First-principles data

Cu2ZnSi2 (C2/m), on the lattice of Ag2ZnSi2
functional: LDA
density of states within about 0.2 eV of the Fermi energy: 0.423 states/eV per atom

NbPtCo₂ (Amm2, orthorhombic)
functional: LDA
density of states within about 0.2 eV of the Fermi energy: 0.763 states/eV per atom
spin polarisation in the vicinity of the Fermi level: -11.42 %
highest spin magnetic moment among all atomic sites: 0.447 Bohr magnetons

NiCu₆ (C2/m, monoclinic), -0.75% strain applied along the [010] axis
functional: HSE06
density of states within about 0.2 eV of the Fermi energy: 0.286 states/eV per atom
ΔE vs. the undeformed cell: 0.208 meV atom⁻¹
uniaxial stress σ (positive in tension): -0.766 GPa

Co₅CuAl₄ (P4/mmm, tetragonal), pressure: 2.5 GPa
functional: rVV10
density of states within about 0.2 eV of the Fermi energy: 0.681 states/eV per atom
spin polarisation in the vicinity of the Fermi level: -33.83 %
highest spin magnetic moment among all atomic sites: 0.383 Bohr magnetons

Ag₄Mg₅Ga (P4/mmm, tetragonal)
functional: vdW-DF-cx
density of states within about 0.2 eV of the Fermi energy: 0.306 states/eV per atom

Pu4As3P (Pm-3m), +1.5% biaxial strain in the (001) plane
functional: r²SCAN
remark: doubtful: the cells may be in different spin or electronic states, so their differences needn't come from the stated change
density of states within about 0.2 eV of the Fermi energy: 0.852 states/eV per atom
spin polarisation in the vicinity of the Fermi level: 99.28 %
highest spin magnetic moment among all atomic sites: 4.766 Bohr magnetons
ΔE vs. the undeformed cell: -0.342 meV atom⁻¹

Fe5CoRh2 (I4/mmm), -2.25% biaxial strain in the (001) plane
functional: HISS
density of states within about 0.2 eV of the Fermi energy: 0.150 states/eV per atom
spin polarisation in the vicinity of the Fermi level: 11.41 %
highest spin magnetic moment among all atomic sites: 3.386 Bohr magnetons

VMo₃ (Fm3̄m, cubic), pressure: 5 GPa
functional: LDA
density of states within about 0.2 eV of the Fermi energy: 0.539 states/eV per atom
average vF: 6.446 10⁵ m/s

IrAg₂CuAl₄ (P3m1, trigonal), under biaxial strain of +1.5% in the (0001) plane, other dimensions fixed
functional: HSE06
density of states within about 0.2 eV of the Fermi energy: 0.193 states/eV per atom

Sn3Ge (I-42d), on the lattice of Sn3Pb
functional: HSE12+SOC
density of states within about 0.2 eV of the Fermi energy: 0.462 states/eV per atom

TiZnAl (P63/mmc), +1% uniaxial strain along [1-100]
functional: LDA
remark: doubtful
density of states within about 0.2 eV of the Fermi energy: 0.505 states/eV per atom

CdO (Fm-3m), -1.6% biaxial strain in the (001) plane
functional: WC
density of states within about 0.2 eV of the Fermi energy: 0.157 states/eV per atom
average vF: 2.372 10⁵ m/s

Sc₅As₄S (I4/mmm, tetragonal)
functional: r2SCAN+SOC
density of states within about 0.2 eV of the Fermi energy: 0.227 states/eV per atom

ZrOsCoGa (F-43m)
functional: r²SCAN
density of states within about 0.2 eV of the Fermi energy: 0.206 states/eV per atom
average vF: 2.119 10⁵ m/s
Voigt–Reuss–Hill shear modulus: 95.81 GPa
Hill Young's modulus EH: 249.2 GPa
elastic stiffness c11: 323.0 GPa
elastic stiffness c12: 151.0 GPa

Nb2Ge (I4/mcm)
functional: BEEF-vdW
density of states within about 0.2 eV of the Fermi energy: 0.704 states/eV per atom

ScSb (Pm-3m)
functional: r²SCAN
density of states within about 0.2 eV of the Fermi energy: 1.001 states/eV per atom
average vF: 3.193 10⁵ m/s